Simulation summary

Calculations on the reaction OH* + pyrrole → NC4H4* + H2O on amorphous SiO2 with 4.1 OH per nm² (1.45 nm² cell) with rev-vdW-DF2//r2SCAN+rVV10 (remark: r2SCAN+rVV10 missed its lab check on barriers; an approximate top, which may be no true saddle; one patch of a glass that a learned potential made; the adsorbed and transition states count from slightly different forms of the surface; the slab has a lower form) yield a reaction barrier from the adsorbed state of 1.68 eV. Calculations on a stack of α-In2Se3 (fourfold side down), α-In2Se3 (fourfold side down) and α-In2Se3 (fourfold side up) (bottom to top) in AbBcA CaAbC BaCcB stacking (bottom-up stacking notation, uppercase anions) with rev-vdW-DF2 with spin-orbit coupling (remark: not checked against measurements; rough, as the gap is nearly or fully closed) yield a fraction of the CBM state localized on layer 2 from the bottom of 58 % and a fraction of the CBM state localized on layer 3 from the bottom of 36 %. Calculations on LuAu4 in No. 87 (structure optimized with r2SCAN) with HSE yield a mean Fermi velocity vF of 10.2 ×10⁵ m/s. Calculations on the reaction Al(CH3)3* → Al(CH3)2* + CH3* on Co(0001) with harmonic transition-state theory on r2SCAN+rVV10//rev-vdW-DF2 (remark: the same calculation in rev-vdW-DF2 missed its lab check on barriers; it probably has a faster way to split; no saddle, as the path falls straight to the products; a reactant or product has no intact minimum) yield a log10(k_rev/s⁻¹) at 300 °C, per site at unit coverages of 8.5.